Calculated properties

When Nb3WAl2C2 [P3m1] is calculated with PET-MAD-S 1.6 (machine-learned potential) (remark: without LO-TO splitting), the highest Γ-point phonon frequency is 621 cm-1.
We ran PBEsol on Au1 Ga1 O2 [#166] (remark: without LO-TO splitting) and found that its highest Γ-point phonon frequency is 663 cm-1.
We ran PET-OMat-S (machine-learned potential) on hexagonal close-packed yttrium (+1.5% biaxial strain in the (0001) plane) (remark: without LO-TO splitting) and found that its highest Γ-point phonon frequency is 150 cm-1.
We ran PBEsol on rock-salt titanium mononitride (-1.2% uniaxial strain along [110]) (remark: without LO-TO splitting) and found that its highest Γ-point phonon frequency is 551 cm-1.
When 15R-SiC [R3m] is calculated with PBEsol (remark: without LO-TO splitting), the highest Γ-point phonon frequency is 921 cm-1. In experiments on it, the highest zone-centre phonon is 965 cm⁻¹ (15R, Raman).
We ran PET-OMat-S (machine-learned potential) on Ti1 Zn3 [#225] (remark: without LO-TO splitting) and found that its highest Γ-point phonon frequency is 227 cm-1.
We ran PBEsol on Al1 Ni1 Ru1 Ta1 [#99] (remark: without LO-TO splitting) and found that its highest Γ-point phonon frequency is 325 cm-1.
We ran PBEsol on Ge1 Hf1 Ni1 [#216] (-3.6% biaxial strain in the (001) plane) (remark: without LO-TO splitting) and found that its highest Γ-point phonon frequency is 271 cm-1.